Simulation summary

magnesium orthosilicate [Cmc21] by HSE06 hybrid DFT -> calculated largest energy gap near the Fermi level 6.794 eV, calculated energy of the lowest unoccupied state relative to the highest occupied state 6.794 eV; vs expt.: Mg2SiO4 (forsterite, Pnma): optical gap = 7.5 eV (single crystal, onset of absorption, possibly excitonic, band gap may be higher, optical transmission)
AgCu2Al5 [Cm], Ga_Al center (next to 3 Ag, 5 Al and 5 Cu), site fraction 1/15 by r2SCAN meta-GGA -> a 8.972 angstrom, b-axis lattice constant 2.843 angstrom, lattice constant c 9.429 angstrom, ⟨d⟩ from the doped site to its 13 NNs 2.805 angstrom, change in average atomic volume 0.184 %
Ba3SrAu4 [Im-3m], Sr_Ba⁰ center, supercell size: 32 atoms by r2SCAN meta-GGA -> average outward displacement of the defect's nearest neighbors -0.065 angstrom, maximum host-atom displacement Δr_max 0.065 angstrom
MgCuAgTiS4 [I-4] by PET-OMat-S+D3(BJ) (machine-learned potential) -> bulk modulus B_0 72 GPa
SrGaSi [I41md], Ba_Sr center, site fraction 1/10 by OFR2 -> density of states N(E) averaged over approximately E_F ± 0.4 eV 0.431 states/eV per atom
CdGa4Sb4Se [Cm], Sn_Sb center (site 2 of 4), site fraction 1/12 by r2SCAN meta-GGA -> a 7.500 angstrom, b-axis lattice constant 4.334 angstrom, lattice constant c 17.93 angstrom, ⟨d⟩ from the doped site to its 4 NNs 2.624 angstrom, change in average atomic volume 0.019 %
Co5Te6 [R-3] by MACE-MPA-0 (machine-learned potential) -> volume 19.1 A^3/atom
scheelite SrWO4 [I41/a] by DFT (PBEsol) -> formation enthalpy -2.71 eV atom⁻¹; vs expt.: formation enthalpy = -393 kcal/mol (298 K)
tungsten dinitride [P6422], (10-11)-oriented surface, 15.8 Å thick by DFT (PBEsol) -> valence band maximum below the vacuum level 5.22 eV
Co2WSi3 [P-4m2], Nb_W center, site fraction 1/4 by HSE06 hybrid DFT -> calculated largest energy gap near the Fermi level 0.581 eV, calculated energy of the lowest unoccupied state relative to the highest occupied state 0.000 eV
Ru4Ir5Co3 [P3m1], Cu_Ru center (site 1 of 4), 25% Cu doping by DFT (PBEsol) -> a 2.671 angstrom, lattice constant c 25.13 angstrom, ⟨d⟩ from the doped site to its 12 NNs 2.625 angstrom, change in average atomic volume -0.623 %
AgCu2SnSe4 [I-42m] by r²SCAN+rVV10 -> density of states N(E) averaged over approximately E_F ± 0.4 eV 0.524 states/eV per atom
Cu21SiGe2 [Immm] by HSE06 hybrid DFT -> formation enthalpy -0.03 eV atom⁻¹
Pd4Ag3, (101) film, about 8 Å thick ({771} on the underlying cubic axes), with Au for the outermost Ag by HSE06 hybrid DFT -> vacuum work function 4.74 eV
Ba2Ga3Al4Ge [P-4m2], Ga_i⁰ center, supercell size: 40 atoms by r2SCAN meta-GGA -> density of states N(E) averaged over approximately E_F ± 0.4 eV 0.268 states/eV per atom
BaPdIn [C2/m], (001)-oriented surface, 17.1 Å thick by DFT (PBEsol) -> calculated bandgap energy 0.00 eV